DFT results

tetragonal Bi<sub>2</sub>Eu<sub>2</sub>Yb<sub>2</sub>O in I4/mmm, biaxial ε<sub>∥</sub> = +1.5%, (001) plane by GGA-PBEsol (remark: doubtful: the average over energy may be far from the value at the Fermi level itself, and can even change the other way) → N(E) within ~0.2 eV of E<sub>F</sub> 1.072 states/eV per atom
monoclinic TiZr<sub>2</sub>HfN<sub>2</sub> in Pm by WC (remark: doubtful: it includes the strain energy of another functional's geometry) → formation energy from the elements -1.4 eV atom⁻¹
tetragonal ZnPd<sub>4</sub>Sr<sub>2</sub>Si<sub>3</sub> in P-4m2 by SevenNet-0 (machine-learned potential) → volume 19 A^3/atom
monoclinic Fe<sub>7</sub>Hf<sub>2</sub> in C2/m by r²SCAN → minimum first-shell coordination distance d<sub>min</sub> of Fe 2.402 Å, maximum first-shell Fe–neighbour separation r<sub>max</sub> 2.869 Å
orthorhombic Ti<sub>2</sub>Ba<sub>3</sub>O<sub>7</sub> in Imm2 by MACE-MPA-0 (machine-learned potential) → formation energy from the elements -3.2 eV atom⁻¹
KHSeO3 in P-1 by LDA → theoretical band gap 4.2 eV
tetragonal SnSr<sub>6</sub>SiO<sub>2</sub> in P4/mmm by SevenNet-l3i5 (machine-learned potential) → formation energy from the elements -1.4 eV atom⁻¹
orthorhombic Cd<sub>4</sub>SeSPo<sub>2</sub> in Ama2 by GGA-PBEsol → volume 31 A^3/atom
tetragonal GaIn<sub>3</sub>Pt<sub>4</sub> in I4/mmm by LDA → theoretical band gap 0.0 eV
K2LaNb5O15 in P4/mbm, -1.2% biaxial strain in the (001) plane by BEEF-vdW → volume 14 A^3/atom
Cs2RbKCd4P4 in C2/m, +2% biaxial strain in the (010) plane by HSE → theoretical E<sub>g</sub>^dir 0.838 eV
HfGe2Si3N8 in Cc by GGA-PBEsol → softest optical mode frequency at q = 0 (negative if unstable) 88.38 1/cm, one-third of the trace of the high-frequency dielectric tensor 5.030, directionally averaged long-wavelength refractive index 2.243
hexagonal La<sub>2</sub>O<sub>2</sub>S in P-3m1 by rVV10 → theoretical E<sub>g</sub>^dir 2.951 eV
WMoN2 in P-6m2 by r²SCAN → elastic Debye temperature θ<sub>D</sub> 559.8 K
trigonal PtNi<sub>2</sub> in P-3m1 by PET-OMat-S (machine-learned potential) → shear modulus (VRH average) 94.66 GPa, Young's modulus E in the Hill approximation 247.6 GPa, C11 367.9 GPa, C12 161.1 GPa, C13 128.3 GPa, C33 362.2 GPa
trigonal SnNbS<sub>2</sub>Se<sub>2</sub> in P-3m1, biaxial ε<sub>∥</sub> = +0.5%, (0001) plane by v2-sregTM → N(E) within ~0.2 eV of E<sub>F</sub> 0.377 states/eV per atom
orthorhombic FeY<sub>2</sub>C in Immm by SOGGA → N(E) within ~0.2 eV of E<sub>F</sub> 0.801 states/eV per atom, Fermi velocity averaged over the Fermi surface 2.927 10⁵ m/s, spin polarization P close to the Fermi level 5.68 %, max. atomic spin moment m<sub>s</sub> 0.885 Bohr magnetons
tetragonal TaYN<sub>2</sub>O in P4mm, 2.5 GPa by TASK → CBM effective mass 0.26 m_0
W2IrRh3Al2 in Cmcm by AM05 → N(E) within ~0.4 eV of E<sub>F</sub> 0.357 states/eV per atom
tetragonal Mn<sub>3</sub>Nb<sub>2</sub>Ti in P4/mmm, +3.6% [001] uniaxial strain by LDA+SOC → max. atomic spin moment m<sub>s</sub> 0.003 Bohr magnetons
orthorhombic InGaPAs in Pmm2 by HSE → lattice parameter along the a axis 4.067 Å, unit cell dimension b 4.092 Å, c-axis lattice parameter 5.820 Å, ρ 4.979 g/cm³, mean nearest-neighbour (NN) spacing 2.460 Å
monoclinic TiCaBr<sub>5</sub> in C2/c by HISS → magnetic moment per atom 0.1 μB/atom
hexagonal Al<sub>2</sub>FeNb<sub>6</sub> in P-62m by r²SCAN → volume 17 A^3/atom
orthorhombic Al<sub>2</sub>MnGe in Cmcm, +3% equibiaxial strain in (010), other strain components zero by r²SCAN → magnetic moment per atom 0.2 μB/atom